Computed values

Within DFT (PBEsol), the band of the torsion of OH bonded to Sn (3 modes per cell) on hydroxylated rutile SnO2(110), with 4.7 terminal OH and 4.7 bridging OH per nm² (1.3 nm² supercell) (remark: such values missed their lab check in r2SCAN+rVV10) is found to have a harmonic vibrational frequency (intensity-weighted average) of 610 cm⁻¹.
Within ωB97M-V without VV10//ωB97X-D3(BJ), gaseous Sn(OtBu)4 (name: tetrakis(tert-butoxo)tin) is found to have an electric dipole moment of 0.01 D.
Within HSE06 hybrid DFT, CaPtSi (space group No. 14) (after r2SCAN structural relaxation, unit cell with b < a < c) is found to have an average Fermi velocity of 5.99 ×10⁵ m/s.
EtNH2 adsorbed on α-cristobalite SiO2(101) with 2.4 OSiMe3 and 2.4 OH per nm² (undissociated, 0.61 molecules/nm²) was studied in r2SCAN+rVV10 (remark: not checked against measurements; distant slab atoms move, so it may depend on the cell's size; one of several forms of this termination), where its E_slab+ads − E_slab − E_ads,free equals -0.89 eV.
Within optB88-vdW//rev-vdW-DF2, cyclo[CH2CH2CH2CHCH]* on Si-terminated NbSi2(10-12) (remark: the same calculation in rev-vdW-DF2 missed its lab check) is found to have a chemisorption or physisorption energy (negative if bound) of -1.08 eV and a formation energy relative to CH4(g) and H2(g) of 3.72 eV.
A titanium dopant on a hafnium site in m-hafnium oxide (total spin moment of 0 μB in the 0 charge state and 1 μB in the -1 charge state) was studied in HISS (remark: such values missed their lab check), where its emission FWHM at 0 K for electron capture in charge state 0 equals 0.64 eV.
Within RPBE ΔSCF on r2SCAN+rVV10 geometries, a C atom (bonded to H, 2 C and Co; one of 5 alike) of intact adsorbed CoCp(CO)2 on (0001) face of ruthenium with 25% of its hcp hollows filled by oxygen in a 2×2 superstructure (surface concentration Γ = 0.99 nm⁻²) (remark: not checked against measurements) is found to have a core-level C 1s binding-energy shift (relative to C bonded to H, 2 C and Co in gaseous CoCp(CO)2, after adding the adsorbate-free surface's work function) of -1.22 eV.
Hf2Ge (space group No. 140) (r2SCAN-relaxed structure) was studied in r2SCAN + Boltzmann transport with a constant mean free path (remark: not checked against measurements), where its transverse ordinary magnetoresistance Δρ/ρ_0 (three-axis mean, B × mean free path = 100 T·nm) equals 2.9 %, its transverse ordinary magnetoresistance Δρ/ρ_0 (three-axis mean, B × mean free path = 1000 T·nm) equals 64 %, its longitudinal orbital MR (three-axis average, field × mean free path = 100 T nm) equals 1.1 % and its longitudinal orbital MR (three-axis average, field × mean free path = 1000 T nm) equals 15 %.